## rocksalt strontium sulphide
hybrid DFT (HSE06) results
E_f: -2.33 eV/atom
measured: formation enthalpy = -452.3 kJ/mol, or -2.344 eV/atom (298 K)